{"compound": "ordered Sc2Si1.5Ge0.5O7", "space_group": "Pm", "method": "DFT (PBEsol)", "remark": "without LO-TO splitting", "ω_max(Γ) [cm^-1]": 1016}
{"compound": "LaNiO4", "space_group": "P-1", "system": "-1% uniaxial strain along [001]", "method": "DFT (PBEsol)", "remark": "without LO-TO splitting", "ω_max(Γ) [cm^-1]": 896}
{"compound": "Zr2Al", "space_group": "I4/mcm", "method": "hybrid DFT (HSE06)", "remark": "without LO-TO splitting", "ω_max(Γ) [cm^-1]": 363}
{"compound": "CuIn2", "space_group": "Fm-3m", "method": "hybrid DFT (HSE06)", "remark": "without LO-TO splitting", "ω_max(Γ) [cm^-1]": 149}
{"compound": "WTiO4", "space_group": "Imm2", "method": "HSE12", "remark": "without LO-TO splitting", "ω_max(Γ) [cm^-1]": 849}
{"compound": "CsMgSbBr6", "space_group": "P312", "method": "PET-OMat-S (machine-learned potential)", "remark": "without LO-TO splitting", "ω_max(Γ) [cm^-1]": 234}
{"compound": "RbNaMgO2", "space_group": "C2/c", "system": "at 5 GPa", "method": "DFT (r2SCAN)", "remark": "without LO-TO splitting", "ω_max(Γ) [cm^-1]": 630}
{"compound": "Zr2PbGeS6Se2", "space_group": "Cm", "system": "at 4.5 GPa", "method": "r²SCAN+D3(BJ)", "remark": "without LO-TO splitting", "ω_max(Γ) [cm^-1]": 535}